Simulation summary

amorphous InGaZnO4, hydroxyl's O at interstitial H (charge +1) / r2SCAN with a full core hole (remark: such values missed their lab check; a learned potential made the glass; some sites aren't minima in HSE06; some sites include a lasting rearrangement of the glass) / defect-induced shift of the O K-edge XAS onset for the same atom (highest of 66 sites) 2.80 eV / standard deviation (1σ) of the O K-edge absorption onset shift over 66 sites 0.35 eV / mean change in the O K-edge absorption threshold of each atom on introducing the defect, over the 4 O atoms bonded to 2 In 1.45 eV / chemical shift of the O K-edge NEXAFS onset from the same atom's defect-free value, mean across the 7 sites with 2 In and 1 Ga in the first coordination shell 2.00 eV